According to r2SCAN, orthorhombic FeBAs [Cmcm] (remark: the magnetic order is undecided) has a largest atomic moment of 1.63 μB, a magnetisation of 0.00 T, a size of the spin polarisation at Fermi level of 0.00 % and a lead of parallel spins over the best other order of -2 meV per magnetic atom.
According to HSE06, orthorhombic KSr2Y2Ge2O8(AsO4) [Ibca] has a theoretical least direct gap of 4.66 eV, a theoretical band gap with spin-orbit coupling of 4.66 eV, a density of 4.68 g/cm³ and an energy above competing phases of 37 meV/atom.